Computed values

Formula & Space group & System & Method & Ionization energy [eV] \\
\hline
wurtzite AlP & P63mc & (10-10) surface, 6.6 Å film & PBE+D3(BJ) & 5.63 \\
ordered Zn$_{0.5}$Hg$_{0.5}$S$_{0.5}$Se$_{0.5}$ & R3m, rhombohedral & (11$\bar{2}$0) slab, 8.1 Å film & DFT-PBEsol & 5.71 \\
In4AlP2As3 & C2 & (100) surface, 14.0 Å film & SCAN & 4.61 \\
Al$_4$PN$_3$ & - & free-standing 2D crystal & DFT-HSE06 & 5.42 \\
LaSi2NbO8 & I-4m2 & (100) surface, 3.4 Å film & DFT-PBEsol & 6.76 \\
BeCdSn2P4 & I-4 & (100) surface, 8.5 Å film & DFT-PBE & 4.82 \\
BiSb$_3$Se$_4$Te$_2$ & - & neutral vacant Se site (Va$_{Se}$) (site 1 of 4) in a sheet, 20-atom cell & rev-vdW-DF2 & 5.03 \\
SrH4O3 & Pmc21 & sheet, 1 layer & revPBE+D3(BJ) & 5.58 \\
AlYO$_3$ & Pnma, orthorhombic & (1 0 0) slab, 8.0 Å film & PW91 & 6.26 \\
KCaCO3F & - & (11-20) film, about 8 Å thick, with Se for the outermost O & r²SCAN+rVV10 & 5.31 \\
portlandite CaH$_2$O$_2$ & - & free-standing 2D crystal, 3 layers & r²SCAN+D3(BJ) & 5.09 \\
SnSb2Te4 & R-3m & sheet, 1 layer & HSEsol & 5.16 \\